r2SCAN ΔSCF on r2SCAN+rVV10 geometries run on low-cristobalite SiO₂ (101) facet terminated by single silanols at 4.9/nm², surface O atom (bonded to 2 Si, and to Y of the adsorbate; 1.7 Å below the adsorbate-free surface's top heavy atom) beside the adsorbed product of the step Y-O-H* + HfCl4 → Y-O-HfCl3* + HCl (earlier: YCp3 binds at O-H and loses Cp as CpH, then H2O replaces the grafted group's Cp with OH, releasing CpH (twice)), adsorbate coverage of 0.61 per nm² (remark: its lab check passed, but had no case like this; one OH had gained or lost an atom beforehand, which the equation doesn't show; the product may have lower forms) finished: core-level O 1s binding energy (from the vacuum level of the adsorbate-free surface, calibrated to one measured line) = 538.55 eV, core-level O 1s binding-energy shift (relative to the substrate's own line) = 0.58 eV, initial-state part of the O 1s shift (relative to the substrate's own line) = 0.76 eV, final-state (screening) part of the O 1s shift (relative to the substrate's own line) = -0.18 eV
r2SCAN+rVV10 run on otherwise H-covered Si(001)-2×1, band of the C-C stretch of CH bonded to C and Si (one mode per cell) at the reacting site after the step C2H2(g) → C2H2* (at the two atoms of one dimer (bare Si and bare Si)), 2.4 nm² cell (remark: the product may have lower forms) finished: harmonic wavenumber = 1482 cm-1, harmonic wavenumber with D in place of H = 1452 cm-1
DD-PBE0 run on Cl on O's site in amorphous InGaZnO4, mean over sites, Fermi level at the conduction band minimum, against ½Cl2 and ½O2 (remark: a learned potential made the glass; not checked against measurements; some of its traps are shallow in r2SCAN, and may ionise in a larger cell) finished: formation energy (charge -1) = 2.79 eV
DFT-HSE06 run on monoclinic HfO₂ (P2₁/c), Al_Hf-N_O, charge -1, spin 1/2, on the O site with 3 Hf at a mean 2.08 Å, about C1 symmetry, nucleus: N with 1 Al at 1.99 Å and 2 Hf at 2.17 to 2.20 Å, part of the defect and with the most spin (remark: this charge is never the stable one) finished: isotropic ¹⁴N hyperfine coupling a = 20.3 MHz, axial ¹⁴N hyperfine coupling b (A∥ = a + 2b) = 37.5 MHz, quadrupole coupling eQVzz/h of ¹⁴N = 6.15 MHz, field-gradient asymmetry η = 0.25, net spin on the atom (in its Voronoi cell) = 0.879 electrons, net s spin on the atom (in its PAW sphere) = 0.018 electrons
HSE06 (partly with r2SCAN force constants) + T-matrix and Boltzmann transport run on α-Al₂O₃, Sn_Al defect, -1 charge state, 1 × 10²⁰ defects per cm³, at 300 K within the relaxation time approximation, excluding scattering by free carriers (remark: the same calculation in r2SCAN missed its lab check on dopants that give free carriers; the defect's scattering is probably a little low; may not be converged in the phonon mesh) finished: phonon frequency (below which 50% of the heat is carried) = 4.9 THz, phonon mean free path (below which 50% of the heat is carried) = 34 nm
BEEF-vdW + harmonic transition-state theory on rescaled rev-vdW-DF2 geometries and vibrations run on diffusion of subsurface C toward the stepped Mo(321) surface, 1.8 × 10¹⁴ C atoms/cm², migration from the most favorable site 2.15–4.3 Å deep to the most favorable one no deeper than 2.15 Å finished: log10 of the rate constant in s⁻¹ (200 °C) = -2.0, log10 of the rate constant in s⁻¹ (300 °C) = 0.6, log10 of the rate constant in s⁻¹ (400 °C) = 2.5
harmonic transition-state theory on optB88-vdW//rev-vdW-DF2 run on splitting of Al(CH₂CHCH₂)(C₂H₅)* into Al(C₂H₅)* + CH₂CHCH₂* on the mixed aluminum/iridium-terminated IrAl(110) surface (remark: the same calculation in rev-vdW-DF2 missed its lab check on barriers) finished: log10 of the forward rate constant in s⁻¹ (200 °C) = 10.0, log10 of the forward rate constant in s⁻¹ (300 °C) = 10.6, log10 of the forward rate constant in s⁻¹ (400 °C) = 10.9, log10 of the backward rate constant in s⁻¹ (300 °C, per site at unit coverages) = 6.0
PBE0-D3(BJ) run on gaseous ZnCl2 finished: dipole moment = 0.00 D, HOMO energy = -9.17 eV, calculated HOMO-LUMO gap = 7.49 eV, zero-point energy = 6.6 kJ/mol, standard entropy at 298 K = 274 J/(mol K), harmonic wavenumber of the strongest infrared band = 519 cm-1
transition-state theory on r2SCAN+rVV10 run on otherwise clean silicon(001)-2×1 with one germanium atom in the nearest like top site not bonded to the site, reaction PH2* → PH* + H* (decomposition of an adsorbed fragment; the group's H moves to a surface Si atom that is two bonds from its site, and its P atom bonds to a surface Ge atom that is two bonds from its site) at the two atoms of one dimer (Si-PH2 and Si-H), A = 2.36 nm² per surface cell (remark: this method missed its lab check on barriers; a bare dimer is flat rather than buckled in some state; a spin crossing wasn't calculated) finished: log10 of the rate constant of crossing the barrier in s⁻¹ (400 °C) = 6.8, log10 of the rate constant of crossing the barrier in s⁻¹ (600 °C) = 8.1, log10 of the rate constant of crossing the barrier in s⁻¹ (800 °C) = 9.0, log10 of the rate constant of crossing the barrier in s⁻¹ (1000 °C) = 9.6
ωB97M-V//ωB97X-D3(BJ) run on bond cleavage in isolated BH⁻ to give B + H⁻ (remark: not checked against measurements; more diffuse functions might bind the anion more) finished: dissociation energy at 0 K = 2.92 eV
CCSD(T)//ωB97X-D3(BJ) run on the gas-phase dissociative ionization e⁻ + NiF(OH) → Ni(OH) + F⁺ + 2 e⁻ (remark: not checked against measurements; spin-contaminated) finished: thermochemical threshold energy at 0 K = 22.58 eV
rev-vdW-DF2//r2SCAN+rVV10 run on fluorinated m-ZrO₂(1̄11) with 18.0 F/nm², ligand transfer F* + BCl3 → Cl* + BFCl2, which hands Cl to a top Zr atom (originally bonded to 5 F and 3 O; already with 2 Cl in place of as many F), surface area of 1.33 nm² per cell (remark: not checked against measurements; a surface atom is also pulled from its site; the starting surface has a lower form; the surface is metastable, as it has a lower form) finished: reaction energy (from the separated reactants to the separated products) = -0.14 eV, reaction energy (from the separated reactants to the adsorbed products, before desorption) = -0.33 eV, desorption energy of the gaseous product = 0.20 eV
r2SCAN+rVV10 on r2SCAN geometries run on Ru (P6₃/mmc), cleavage through a sheet of Ti on Ru sites in the (0001) plane, 3.95 Ti atoms/nm² (1 per 4 primitive surface cells), charge-neutral supercell, cleaved between atomic layers 2.13 Å apart (remark: not checked against measurements) finished: relaxed work of separation (both faces together) = 6.37 J/m²
B2GP-PLYP-D3(BJ)//ωB97X-D3(BJ) run on the gas-phase dissociative electron attachment e⁻ + VOF3 → VF3⁻ + O (remark: not checked against measurements) finished: thermochemical threshold energy at 0 K = 4.47 eV
rev-vdW-DF2 run on solid C4H16B2N2 (SMILES C[N+]1(C)[BH2-][N+](C)(C)[BH2-]1), 1 formula unit per primitive cell of the P1̄ molecular crystal (remark: this method missed its lab check on differences between like compounds; melting and decomposition are ignored; this functional's sublimation energies depend on the pseudopotentials) finished: log10 of the vapor pressure in Pa (-25 °C) = 0.1, log10 of the vapor pressure in Pa (25 °C) = 2.5, log10 of the vapor pressure in Pa (75 °C) = 4.2, sublimation temperature at a vapor pressure of 1 Torr = 289 K
a mean-field microkinetic model on r2SCAN+rVV10//rev-vdW-DF2 (worse than guessing on published processes) run on Ir-on-Ir(111) thermal ALD with Ir[MeC(NMe)2](CO)₂ and B₂H₆ half-cycles, doses: 10 Pa for 2 s then 100 Pa for 10 s, with 5 s purges, Me-amd: N,N'-dimethylacetamidinate (remark: this model missed its lab check; the model has no sink for the precursor's carbon, so any that stays limits growth; saturation is unsure, as dense layers rebuild the surface; unlimited, CVD-like growth from an endless supply of gas, with solid BN favoured) finished: net Ir growth per cycle (400 °C) = 28 atoms/nm²
scalar-relativistic PBE0 run on an isolated pair of neutral Al and Re atoms, lowest electronic state found, relative to the separate atoms (remark: not checked against measurements) finished: interaction energy (0.6 Å apart) = 767.5 eV, interaction energy (0.7 Å apart) = 451.8 eV, interaction energy (0.8 Å apart) = 280.9 eV
DFT-r2SCAN run on zinc blende InAs (F4̄3m), Sn_As defect, charge state -1 finished: distance from Sn to In (the 4 nearest In) = 2.72 Å
r2SCAN with semicore states run on amorphous In-Ga-Zn oxide (In:Ga:Zn = 4:2:3), O atom (bonded to 1 In, 1 Ga and 1 Zn at 1.83 to 2.10 Å) (the higher in coupling of 2 such), defect-free, quenched sample 6 (remark: such values missed their lab check; a learned potential made the glass) finished: quadrupole coupling C_Q of ¹⁷O = 5.25 MHz
r2SCAN+rVV10 run on a 4-layer stack of BN in Ab Bc Cb Ac stacking, sites lettered from the bottom, anions in capitals (remark: not checked against measurements) finished: interlayer binding energy (per interface) = 21.16 meV/Å², electrostatic potential step (vacuum above minus below) = 0.0 mV, out-of-plane 2D polarization (positive upward) = 0.000 pC/m
scalar-relativistic r2SCAN run on free pair of neutral gallium and ruthenium atoms, lowest-energy state found, with respect to the isolated atoms (remark: not checked against measurements) finished: interaction energy (0.7 Å apart) = 611.4 eV, interaction energy (0.8 Å apart) = 364.7 eV, interaction energy (0.9 Å apart) = 226.4 eV, interaction energy (1 Å apart) = 142.6 eV, interaction energy (1.1 Å apart) = 90.13 eV, interaction energy (1.2 Å apart) = 57.00 eV